Computed values

We ran rVV10 on ordered W₀.₅Mo₀.₅O₃ [Pmn2₁] and found that its energy of formation is -2.17 eV/atom.
We ran GGA-PBEsol on the (100) surface of WMoGe2Si2 [C2/m] (8.0 Å film) and found that its mean distance to the nearest neighbour is 2.575 Å, its distance between the film's outermost nuclei is 6.775 Å and its shortest distance between two atoms is 2.512 Å.
We ran PW91 on ordered PbS₀.₈Te₀.₂(100) [C2/m] (12.4 Å thick film) (remark: doubtful: it includes the strain energy of another functional's geometry) and found that its surface energy is 0.33 J/m2.
When rutile CrO₂(001) (4.4 Å thick film) is calculated with WC, the electron affinity is 5.84 eV.
When the (001) surface of TaNb2C3 [I4/mmm] (13.4 Å film) is calculated with GGA-PBEsol, the surface energy is 1.72 J/m2.
We ran r²SCAN on wurtzite GaP(11-20) [P6₃mc] (7.6 Å thick film) and found that its ionization energy is 5.81 eV. When GaP (F-43m) is measured, the ionisation energy is 6 eV (approximate).
When a two-dimensional structure of Bi₄Sb₂Te₉ [Cm] (layer number N = 1) is calculated with PET-MAD-S 1.6+D3(BJ) (machine-learned potential), the cleavage energy is 0.33 J/m2.
When a Bi substitutional on Si (Bi_Si) (site 1 of 4) in ordered Zr₀.₅Ti₀.₅PdSi₂ [Pm] (1 in every 16 substituted) is calculated with r²SCAN, the density of states within about 0.4 eV of the Fermi level is 0.357 states/eV per atom.
When SnPtS₄ [C2/m] is calculated with LDA, the calculated smallest direct gap is 1.059 eV.
When Sc₂AlBiO₆ [R3] is calculated with MACE-MPA-0 (machine-learned potential), the elastic Debye temperature is 502.0 K.
When HfZrCN [P3m1] is calculated with PET-MAD-S 1.6 (machine-learned potential), the shear modulus (Hill average) is 141.4 GPa, the Young's modulus (Hill average) is 349.8 GPa, the elastic constant C11 is 440.3 GPa, the elastic constant C12 is 114.2 GPa, the elastic constant C13 is 96.80 GPa and the elastic constant C33 is 501.0 GPa.
We ran SevenNet-l3i5 (machine-learned potential) on TaWO4 [P-421m] (remark: doubtful: it relaxed to a cell whose proportions differ from the given one's by over 8%) and found that its elastic constant C44 is 55.46 GPa, its highest zone-centre vibration of the computed cell is 774.5 cm⁻¹, its Poisson's ratio (Hill average) is 0.348, its longitudinal speed of sound in a polycrystal is 5.717 km/s, its transverse speed of sound in a polycrystal is 2.763 km/s and its elastic Debye temperature is 397.1 K.